First-principles data

With DFT (r2SCAN), we obtain for a neutral vacancy on the Tb sublattice in orthorhombic TbReB4 (space group Pbam) (Tb-rich chemical potentials) a formation energy E_f of 4.6 eV.